Calculated properties

(2×1) Si(100) with Cl on every dimer atom, one each, etch step (*Ge)2SiCl2 + Cl2(g) → (*Ge)SiCl3 + *GeCl (Cl2 breaking the Si-Ge back bond; once the site has reacted with 1 Cl2; Ge in place of three of the site's Si neighbours), periodic surface cell, 1.18 nm² in area
functional: RPBE//r2SCAN+rVV10
remark: r2SCAN+rVV10 missed its lab check on barriers; a lower path may exist; includes the strain of a crowded layer
activation barrier (from the adsorbed state): 1.12 eV
transition-state energy (relative to the separated reactants): 1.29 eV
reverse barrier: 2.59 eV
overall barrier (largest rise from any state to a later one): 1.29 eV

dicobalt hexacarbonyl tert-butylacetylene adsorbed on Ge(100)-(2×1), with one H on each dimer atom, non-dissociative adsorption, θ = 0.78 nm⁻²
functional: r2SCAN+rVV10
deformation energy of the surface: 0.01 eV
deformation energy of the adsorbate: 0.01 eV
interaction energy of the deformed adsorbate and surface: -0.65 eV
nonlocal dispersion term of the adsorption energy: -0.54 eV